r2SCAN+rVV10 shifted to the HSE06 gap predicts that K2Ba3Cu2Sb2S10 (space group #12) has a calculated onset above band gap of 0.09 eV, an onset of direct absorption at 10 per μm of 2.75 eV, a direct absorption at 589 nm of 0.00 per μm and an efficiency of an ideal solar cell 0.5 μm thick by direct absorption of 14.9 %. r2SCAN gives TaRhIr2 (space group P4/mmm) a field gradient Vzz (Ta) of -3.13 ×10²¹ V/m², a field gradient's asymmetry (Ta) of 0.00, a quadrupole coupling size (Ta) of 240 MHz, a highest NQR line (Ta) of 51.5 MHz, a field gradient Vzz (Rh) of -1.30 ×10²¹ V/m² and a field gradient's asymmetry (Rh) of 0.00. r2SCAN gives YFe4B4 (space group P42/n) a quadrupole coupling size (B) of 1.20 MHz and a highest NQR line (B) of 0.602 MHz. r2SCAN predicts that FeNi3P2 (space group #72) has a reflectance (450 nm) of 46 %, a reflectance (550 nm) of 51 %, a reflectance (633 nm) of 53 % and a reflectance (650 nm) of 53 %. r2SCAN+rVV10 gives C15H12N4O (space group #2) a volume of 9.0 Å³ per atom. r2SCAN gives Tl2Cr2US6 (space group #12) an electrons per atom (filled shells, U 5f) of 2.9, a band centre from the valence band top (filled shells, U 5f) of -0.84 eV, an electrons per atom (filled shells, S 3p) of 4.6 and a band centre from the valence band top (filled shells, S 3p) of -3.30 eV. r2SCAN shifted to the HSE06 gap predicts that Tl2MnAs2S5 (space group Cmce) has a refractive index at 589 nm (along a) of 3.02, a refractive index at 589 nm (along b) of 2.86 and a refractive index at 589 nm (along c) of 2.83. r2SCAN predicts that the 155Gd Mössbauer spectrum of Gd3CuSiS7 (space group P63) has an isomer shift against a source in SmPd3 (Gd) of 0.62 mm/s, a quadrupole coupling (Gd) of -4.63 mm/s, a field gradient Vzz (Gd) of -10.5 ×10²¹ V/m² and a field gradient's asymmetry (Gd) of 0.84.